Calculated properties

crystal	case	functional	directionally averaged hole effective mass (harmonic mean) [m_e]	E(ε) − E(0) [meV atom⁻¹]	tension-positive uniaxial stress [GPa]
chalcopyrite magnesium silicon nitride	[001] axis strained uniaxially by -0.5%	DFT (PBEsol)	1.413	0.064	-0.378